Computed values

the (ethylcyclopentadienyl)(cyclo[CH2CHCHCHCHCH])Rh fragment on Rh(100) was studied in rev-vdW-DF2 (remark: an adsorbate's ring lies on the surface, and has nearly left its metal; some starts fell apart, so it may be short-lived), where its shortest bond from adsorbate Rh to surface Rh equals 2.55 Å, its shortest bond from adsorbate C to surface Rh equals 2.09 Å, its longest C-C bond length within the adsorbate equals 1.53 Å, its longest Rh-C bond length within the adsorbate equals 2.50 Å, its longest Rh-H bond length within the adsorbate equals 1.98 Å and its longest C-H bond length within the adsorbate equals 1.18 Å.